Compound & Space group & Case & Method & Directionally averaged hole effective mass (harmonic mean) [mₑ] & Strain energy per atom [meV/atom] & τ_shear [GPa] \\
\hline
MgZn3O4 & Pmc2_1 & [010], [001] shear strain component = +1.5% & DFT-PBEsol & 0.738 & 0.319 & 0.575 \\